When PdCu3Al4 (space group P4/mmm) is calculated with r2SCAN meta-GGA, the E_form is -0.4 eV/atom.
We ran r2SCAN meta-GGA on Sc4MgIn3 (space group Pmma) and found that its E_form is -0.4 eV/atom.